(101) surface of α-cristobalite SiO₂ with a single-silanol density of 4.9 nm⁻², Hf atom (in C2H8GaHfO3; bonded to 3 O, and to 2 O of the surface) of the adsorbed product of the step Hf-O-H* + GaMe3 → Hf-O-GaMe2* + CH4 (earlier: HfCl4 binds at O-H and loses Cl as HCl, then H2O replaces the grafted group's Cl with OH, releasing HCl (three times)), adsorbed at an areal density of 0.61/nm² by PBEsol ΔSCF on r²SCAN+rVV10 geometries (remark: not checked against measurements; the product may have lower forms; less sure for a transition metal in a compound) -> EB(Hf 4f7/2) − EB(Hf 4f7/2 of Hf bonded to 4 Cl in gas-phase HfCl₄) -1.62 eV
the reaction CH3CO* → CH3C* + O* on Ir(111) by rev-vdW-DF2 (remark: not checked against measurements) -> reaction energy for separately adsorbed reactants and products -0.20 eV
amorphous In-Zn oxide (In:Zn = 1:1), H atom (of a hydroxyl; nearest O at 1.008 and 1.60 Å; its O has Zn at 2.04 Å (which has 4 O), In at 2.21 Å (6 O), In at 2.25 Å (6 O)) at interstitial H (charge +1; as a hydroxyl; nearest metals In at 2.3 Å, Zn at 2.5 Å, In at 2.6 Å, In at 2.6 Å and In at 2.9 Å) by LAK on r²SCAN geometries (remark: such values missed their lab check, which had only other elements; a learned potential made the glass) -> ²H quadrupole coupling C_Q (eQV_zz/h) 0.173 MHz, electric field gradient asymmetry parameter 0.15
gaseous Mo(CO)(PMe3), name: carbonyl(trimethylphosphine)molybdenum by B2GP-PLYP-D3(BJ)//ωB97X-D3(BJ) (remark: spin-contaminated) -> ΔE_elec (quintet − triplet) 0.58 eV